## Ga2AsBi (R3m), neutral missing Ga atom (next to 1 As and 3 Bi), cell size N_atoms = 28
DFT (LDA) results
density of states within about 0.4 eV of the Fermi level: 0.222 states/eV per atom

## CaF2-type NiSi2
DFT-r2SCAN results
remark: doubtful
density of states within about 0.4 eV of the Fermi level: 0.298 states/eV per atom

## rhombohedral Sb, ε_biaxial = -1%, strain plane (0001)
DFT (LDA) results
remark: doubtful
density of states within about 0.4 eV of the Fermi level: 0.215 states/eV per atom

## SnSi3 (P21/m)
DFT-PBE results
density of states within about 0.4 eV of the Fermi level: 0.179 states/eV per atom

## WHfN (P31m), neutral missing N atom (site 1 of 2), cell size N_atoms = 27
DFT (LDA) results
density of states within about 0.4 eV of the Fermi level: 0.418 states/eV per atom

## PtBaSi3 (I4mm)
r²SCAN+rVV10 results
density of states within about 0.4 eV of the Fermi level: 0.309 states/eV per atom

## Ti2CN (C2/m)
PBE+U results
density of states within about 0.4 eV of the Fermi level: 0.291 states/eV per atom

## WNbSe2Te2 (P3m1), neutral Te on the Nb site, cell size N_atoms = 24
optB88-vdW results
density of states within about 0.4 eV of the Fermi level: 0.308 states/eV per atom

## C11b Cr2Al (I4/mmm), Si substituting for Al, 11.1% Si
DFT-PBEsol results
density of states within about 0.4 eV of the Fermi level: 0.766 states/eV per atom

## HfSSe (P-6m2), neutral native S interstitial, cell size N_atoms = 24
SCAN results
density of states within about 0.4 eV of the Fermi level: 0.085 states/eV per atom

## NiCoSr2O5 (P4/mmm)
WC results
density of states within about 0.4 eV of the Fermi level: 0.681 states/eV per atom
spin polarisation near the Fermi level: -75.59 %
largest spin moment on one atom: 2.204 μB

## AuMnSn (F-43m), neutral Sn vacancy, 24-atom cell
DFT-r2SCAN results
density of states within about 0.4 eV of the Fermi level: 0.310 states/eV per atom
largest spin moment on one atom: 4.353 μB

## Ni4SiGe3 (Pm)
DFT-PBE results
density of states within about 0.4 eV of the Fermi level: 0.323 states/eV per atom
energy of mixing from NiGe and NiSi in the Pnma structure: 7.603 meV/atom

## PdCo2 (P-3m1), substitutional Zn impurity at the Co site, 5.56% Zn-doped
DFT-PBE results
density of states within about 0.4 eV of the Fermi level: 1.069 states/eV per atom
spin polarisation near the Fermi level: -63.75 %
net spin moment of the cell: 31.81 μB
largest spin moment on one atom: 1.801 μB

## AgMo (P21/m), substitutional W impurity at the Mo site, 1 of 16 replaced
DFT-PBE results
density of states within about 0.4 eV of the Fermi level: 0.557 states/eV per atom

## B11 AgZr (P4/nmm), substitutional In impurity at the Ag site, 1 of 16 replaced
DFT-r2SCAN results
density of states within about 0.4 eV of the Fermi level: 0.508 states/eV per atom

## Mo2Sn2Se7S (Pm)
r²SCAN+rVV10 results
density of states within about 0.4 eV of the Fermi level: 0.289 states/eV per atom

## WTiCP (R3m), substitutional As impurity at the P site, 1 of 7 replaced
DFT (LDA) results
density of states within about 0.4 eV of the Fermi level: 0.497 states/eV per atom

## CrRbKF6 (F-43m)
revPBE results
remark: doubtful
density of states within about 0.4 eV of the Fermi level: 0.425 states/eV per atom
spin polarisation near the Fermi level: 100 %

## Be (P63/mmc)
SCAN results
density of states within about 0.4 eV of the Fermi level: 0.060 states/eV per atom

## MoNbCN (P3m1), substitutional Sb impurity at the Mo site, 25% Sb-doped
DFT-PBEsol results
density of states within about 0.4 eV of the Fermi level: 0.432 states/eV per atom

## ZrHf2Mg (Pmm2), neutral missing Hf atom (site 3 of 4), cell size N_atoms = 24
DFT-PBE results
density of states within about 0.4 eV of the Fermi level: 1.078 states/eV per atom

## Pt2NbSi3 (Pmc21), neutral missing Si atom (next to 4 Nb and 2 Pt), cell size N_atoms = 24
DFT-PBEsol results
density of states within about 0.4 eV of the Fermi level: 0.445 states/eV per atom

## Pt2CoFe9 (P2/m), substitutional Mn impurity at the Fe site (site 4 of 6), 11.1% Mn-doped
DFT (LDA) results
density of states within about 0.4 eV of the Fermi level: 1.059 states/eV per atom
spin polarisation near the Fermi level: -20.82 %
net spin moment of the cell: 25.99 μB
largest spin moment on one atom: 2.805 μB

## TiMo3N4 (P-3m1)
DFT-PBE results
density of states within about 0.4 eV of the Fermi level: 0.390 states/eV per atom

## MoW2Si6 (Fmmm), substitutional Nb impurity at the W site, 1 of 6 replaced
DFT-PBE results
density of states within about 0.4 eV of the Fermi level: 0.179 states/eV per atom

## PdSe2 (Pa-3)
DFT-PBEsol results
density of states within about 0.4 eV of the Fermi level: 0.558 states/eV per atom

## C40 VSi2 (P6222), Ge substituting for Si, 16.7% Ge
DFT-PBE results
density of states within about 0.4 eV of the Fermi level: 0.469 states/eV per atom

## Sn3Pt2 (P63/mmc), neutral B at an interstitial site, cell size N_atoms = 30
DFT-PBEsol results
remark: doubtful
density of states within about 0.4 eV of the Fermi level: 0.342 states/eV per atom

## CGe4Si7 (Cm), neutral missing Si atom (site 1 of 7), cell size N_atoms = 36
GFN1-xTB (tight binding) results
density of states within about 0.4 eV of the Fermi level: 0.241 states/eV per atom

## TaSiAs (P4/nmm), Hf substituting for Ta, 1 in 8
TPSS results
density of states within about 0.4 eV of the Fermi level: 0.249 states/eV per atom

## theta-Ga2Cu
DFT-PBE results
density of states within about 0.4 eV of the Fermi level: 0.285 states/eV per atom